{"compound": "CSi₂", "space_group": "P3m1, No. 156", "method": "DFT-LDA", "remark": "doubtful: it includes the strain energy of another functional's geometry", "formation energy [eV/atom]": 0.2}
{"compound": "TiAs", "space_group": "P63/mmc", "method": "DFT (PBE)", "remark": "doubtful: it includes the strain energy of another functional's geometry", "formation energy [eV/atom]": -0.9}
{"compound": "Sb₂SeSI₂", "space_group": "Pmn2₁, No. 31", "method": "DFT (PBEsol)", "formation energy [eV/atom]": -0.4}
{"compound": "Cd₉ZnHg₂S₁₂", "space_group": "Cm, No. 8", "method": "PET-OMat-S (machine-learned potential)", "formation energy [eV/atom]": -0.6}
{"compound": "MnBi₂Se₂Te₂", "space_group": "R3̄m, No. 166", "method": "SevenNet-l3i5+D3(BJ) (machine-learned potential)", "formation energy [eV/atom]": -0.3}
{"compound": "Al₃Ga₃AsP₅", "space_group": "Cm, No. 8", "method": "DFT (PBEsol)", "formation energy [eV/atom]": -0.5}
{"compound": "TiGe₃S₄Se₄", "system": "2D form", "method": "DFT (PBEsol)", "formation energy [eV/atom]": -0.4}
{"compound": "NbNO", "space_group": "I41md", "method": "SevenNet-l3i5 (machine-learned potential)", "formation energy [eV/atom]": -1.6}
{"compound": "Cd2V2O7", "space_group": "C2/m", "method": "r2SCAN meta-GGA", "formation energy [eV/atom]": -2.2}
{"compound": "hafnium digermanide", "space_group": "Cmcm, No. 63", "method": "PET-OMAD-S (machine-learned potential)", "formation energy [eV/atom]": -0.6}
{"compound": "TlIn₃S₄", "space_group": "I4̄2m, No. 121", "method": "PET-OMat-S (machine-learned potential)", "formation energy [eV/atom]": -0.3}
{"compound": "Ga₅AlAs₆", "space_group": "C222, No. 21", "method": "MACE-MPA-0+D3(BJ) (machine-learned potential)", "formation energy [eV/atom]": -0.3}
{"compound": "Cs2Sn2Cl3Br3", "space_group": "Amm2", "method": "PW91", "formation energy [eV/atom]": -1.7}
{"compound": "Pd2Pt4Ge3", "space_group": "Amm2", "method": "MS2", "remark": "doubtful: it includes the strain energy of another functional's geometry", "formation energy [eV/atom]": -0.5}
{"compound": "PtCuAl₃", "space_group": "P3m1, No. 156", "method": "DFT-LDA", "remark": "doubtful: it includes the strain energy of another functional's geometry", "formation energy [eV/atom]": -0.6}
{"compound": "Ti₃MoCN", "space_group": "Imm2, No. 44", "method": "PET-OMat-S (machine-learned potential)", "formation energy [eV/atom]": -0.8}
{"compound": "In3PAsSb", "space_group": "Cm", "method": "DFT-LDA", "remark": "doubtful: it includes the strain energy of another functional's geometry", "formation energy [eV/atom]": -0.1}
{"compound": "ordered Hf₀.₇₅Ti₀.₂₅O₂", "space_group": "I4̄2m, No. 121", "method": "MACE-MPA-0 (machine-learned potential)", "formation energy [eV/atom]": -3.6}
{"compound": "iron selenide", "space_group": "P4/nmm, No. 129", "system": "2D form, 1 monolayer", "method": "PET-OMat-S (machine-learned potential)", "remark": "doubtful: it includes the strain energy of another functional's geometry", "formation energy [eV/atom]": -0.3}
{"compound": "CrBr3", "system": "sheet", "method": "r2SCAN meta-GGA", "remark": "doubtful: it includes the strain energy of another functional's geometry", "formation energy [eV/atom]": -1.2}
{"compound": "titanium(III) oxychloride", "space_group": "Pmmn, No. 59", "system": "2D form, 1 monolayer", "method": "r2SCAN+D3(BJ)", "formation energy [eV/atom]": -2.6}
{"compound": "spinel ZnGa2O4", "space_group": "Fd-3m", "method": "r2SCAN+D3(BJ)", "formation energy [eV/atom]": -2.0}
{"compound": "hafnium triselenide", "system": "2D form", "method": "PET-MAD-S 1.6 (machine-learned potential)", "formation energy [eV/atom]": -1.1}
{"compound": "InGaScAlO₆", "space_group": "R3, No. 146", "method": "DFT (PBEsol)", "formation energy [eV/atom]": -2.6}